Calculated properties

Ga2GdLaNi4 (P-6m2, #187), at p = 4 GPa by DFT-PBEsol => density of states within about 0.2 eV of the Fermi level 0.596 states/eV per atom, spin polarisation near the Fermi level -0.12 %, largest spin moment on one atom 6.942 μB
Ba3IrO6 (C2/m), +2.4% biaxial strain in the (010) plane by SCAN => net moment 0.3 μB/atom
CdCu2In2Se5 (Cm, #8), -0.8% biaxial strain parallel to (001) by PBE0 => calculated band gap 1.2 eV
D024 Pt3Ti (P6_3/mmc, #194), +1.12% [0001]/[11-20] shear strain by DFT-r2SCAN => density of states within about 0.4 eV of the Fermi level 0.500 states/eV per atom, energy relative to the unstrained cell 0.562 meV/atom, shear stress 1.052 GPa